tetragonal Sn₂In₅Pt₂Gd [I4̄m2, tetragonal]
functional: r²SCAN
density: 9.74 g/cc
ΔE vs. competing phases: 24 meV per atom
cohesive energy (E_coh): 3.93 eV atom⁻¹
Fermi-level density of states: 0.42 per eV per atom

orthorhombic RuNi₂Ta [Cmcm, orthorhombic]
functional: r²SCAN
density: 12.88 g/cc
ΔE vs. competing phases: -1 meV per atom
cohesive energy (E_coh): 6.21 eV atom⁻¹
Fermi-level density of states: 0.63 per eV per atom